cyclo[C(CH3)(O)CHCHCHCH]* on Ru(0001) was studied in rev-vdW-DF2, where its shortest bond from adsorbate O to surface Ru equals 1.96 Å, its shortest bond from adsorbate C to surface Ru equals 2.15 Å, its longest C-C bond length within the adsorbate equals 1.54 Å and its C-O bond length within the adsorbate equals 1.41 Å.